First-principles data

tetragonal TiNb₂Si₂ (P4/mbm, #127), -2.25% biaxial strain in the (001) plane
functional: HSE06
computed band gap: 0.00 eV